Crystal, Space group, System, Method, Remark, Result
BaLaNO, R3m, -, DFT-PBEsol, -, directionally averaged hole effective mass (harmonic mean) 1.065 mₑ
Pb2Cd6Se4Te3S, Fmm2, -, DFT-r2SCAN, -, directionally averaged hole effective mass (harmonic mean) 1.414 mₑ
O8Si3Ti, P3m1, -, BEEF-vdW, -, directionally averaged hole effective mass (harmonic mean) 1.545 mₑ
CaINSr, R-3m, -, DFT-r2SCAN, doubtful, directionally averaged hole effective mass (harmonic mean) 3.401 mₑ
CdGeS4Tl2, I-42m, -, DFT-r2SCAN, -, directionally averaged hole effective mass (harmonic mean) 0.786 mₑ
Be2CN4Si, I-4, -, DFT-r2SCAN, -, directionally averaged hole effective mass (harmonic mean) 0.652 mₑ; enthalpy of mixing ΔH_mix from the I-42d end members BeCN2 and BeSiN2 78.62 meV atom⁻¹
B2K4LiNaP4, Cm, -, AM05, -, directionally averaged hole effective mass (harmonic mean) 1.140 mₑ; enthalpy of mixing ΔH_mix from the C2/m end members K2NaBP2 and K2LiBP2 4.818 meV atom⁻¹
As2BeGe, I-42d, -, DFT-r2SCAN, -, directionally averaged hole effective mass (harmonic mean) 0.189 mₑ; G_VRH 58.07 GPa; Young's modulus (Voigt–Reuss–Hill average) 139.3 GPa; c11 134.4 GPa; c12 49.59 GPa; c13 47.67 GPa
GaLaSe2, Pmc21, -, DFT-PBEsol, -, directionally averaged hole effective mass (harmonic mean) 0.346 mₑ
BaBi4CaSr2Zn2, Cm, -, AK13, -, directionally averaged hole effective mass (harmonic mean) 0.252 mₑ
Cs5CuSb2, R-3m, -, DFT-r2SCAN, -, directionally averaged hole effective mass (harmonic mean) 0.936 mₑ
CdNa2S3SeSi, Cm, -, DFT-r2SCAN, -, directionally averaged hole effective mass (harmonic mean) 0.956 mₑ; enthalpy of mixing ΔH_mix from the I-42m end members Na2CdSiSe4 and Na2CdSiS4 1.775 meV atom⁻¹
AsBa2HgP, Cmc21, -, DFT-r2SCAN, -, directionally averaged hole effective mass (harmonic mean) 0.293 mₑ; enthalpy of mixing ΔH_mix from the Cmc21 end members Ba2HgAs2 and Ba2HgP2 -4.357 meV atom⁻¹
STeW, R3m, "2D sheet, 1-layer", PBEsol+D3(BJ)+SOC, -, directionally averaged hole effective mass (harmonic mean) 2.824 mₑ
Cl8F4KRb3, I4/mmm, -, DFT-r2SCAN, doubtful, directionally averaged hole effective mass (harmonic mean) 2.320 mₑ
ZnAl2SeTe3, P1, -, vdW-DF2, doubtful, directionally averaged hole effective mass (harmonic mean) 0.359 mₑ
HfS3SeSn, Imm2, -, DFT-r2SCAN, -, directionally averaged hole effective mass (harmonic mean) 0.337 mₑ
Ca3Ni2S12Sr5, R32, -, DFT-PBEsol, doubtful: the gap is so narrow that the bands may be inverted, directionally averaged hole effective mass (harmonic mean) 0.710 mₑ
AgAlMg2S4, I-42m, -, r2SCAN+rVV10, -, directionally averaged hole effective mass (harmonic mean) 1.726 mₑ
Ge2S3Te, C2, -, DFT-HSE06, doubtful, directionally averaged hole effective mass (harmonic mean) 1.521 mₑ
B2NP, Pmn21, -, DFT-PBEsol, doubtful: the gap is so narrow that the bands may be inverted, directionally averaged hole effective mass (harmonic mean) 0.370 mₑ
RbS4TlY2, P-6m2, -, DFT-r2SCAN, -, directionally averaged hole effective mass (harmonic mean) 1.020 mₑ
LaO12SbY6, R-3, -, LAK, -, directionally averaged hole effective mass (harmonic mean) 1.912 mₑ
MgO3Sn2, Pmmn, -, r2SCAN+D3(BJ), -, directionally averaged hole effective mass (harmonic mean) 0.634 mₑ